Simulation summary

| crystal | system | theory | maximum restoring force on the O atom [eV/Å] | height of the O atom above its initial position when the force peaks [Å] | trajectory angle to the surface normal upon detachment of the oxygen [deg] | kinetic energy of O parallel to the surface at the moment of escape [eV] | kinetic energy of the substrate when O clears the surface [eV] | maximum atomic displacement in the slab as the O atom clears the surface [Å] |
|---|---|---|---|---|---|---|---|---|
| clean NiO(100) surface | recoil ejection of O from the surface, kick along the outward normal to the O atom, which has 5 O-Ni bonds to the surface and is outermost, 1.38 nm² cell at 0 K, one trajectory after a recoil of 7.579 eV | r2SCAN molecular dynamics | 3.77 | 1.43 | 5 | 0.00 | 0.19 | 0.17 |
| fluorinated α-Al2O3(0001), with 15.3 bridging F per nm² | recoil ejection of O from the surface, kick along the outward normal to the O atom, which has 4 O-Al bonds to the surface and lies 2.07 Å below the highest atom, 1.37 nm² cell at 0 K, one trajectory after a recoil of 23.24 eV | r2SCAN molecular dynamics | 15.94 | 1.15 | 1 | 0.00 | 4.64 | 1.17 |
| bare α-quartz SiO2(0001), closed by siloxane bridges | recoil ejection of O from the surface, kick 50° from the outward normal at a random open azimuth to the O atom, which has 2 O-Si bonds to the surface and is outermost, 1.44 nm² cell at 0 K, one trajectory after a recoil of 12.07 eV | r2SCAN molecular dynamics | 5.73 | 0.68 | 16 | 0.04 | 2.22 | 0.72 |
| bare rutile SnO2(110) | recoil ejection of O from the surface, kick along the outward normal to the O atom, which has 2 O-Sn bonds to the surface and is outermost, 1.29 nm² cell at 0 K, one trajectory after a recoil of 6.169 eV | r2SCAN molecular dynamics | 5.26 | 0.71 | 0 | 0.00 | 0.43 | 0.20 |
| clean W(110) surface after addition of 3.5 O/nm² | recoil ejection of O from the surface, kick along the outward normal to the O atom, which has 3 O-W bonds to the surface and is outermost, 0.85 nm² cell at 0 K, one trajectory after a recoil of 7.79 eV | r2SCAN molecular dynamics | 5.43 | 0.71 | 4 | 0.00 | 0.16 | 0.12 |